InLu$_2$N$_3$ (P-3m1) by DFT-LDA => hole conductivity effective mass (directional harmonic mean) 0.394 m0
Na (C2/m) by DFT (PBEsol) (remark: doubtful) => average linear CTE at 300 K 50.53 ppm/K, Grüneisen coefficient at a temperature of 300 K 1.080; vs experiment: Na (Im-3m): linear thermal expansion coefficient 70 10⁻⁶/K (at STP), Grüneisen parameter 1.25 (293 K, from expansion)
B2 AlCo, +2% strain applied along the [001] axis by optB88-vdW => calculated electronic band gap 0.00 eV; vs experiment: unstrained AlCo (Pm-3m): band gap 0 eV (metallic, no gap)
Al$_4$La (I4/mmm), keeping the SrAl$_4$ lattice by r2SCAN meta-GGA => calculated electronic band gap 0.00 eV